DFT results

We ran r2SCAN+rVV10 on arsenic-tellurium glass (14 at.% As and 86 at.% Te) (remark: a learned potential made the glass) and found that its average coordination number is 2.347 and its formation energy per atom is 0.123 eV/atom.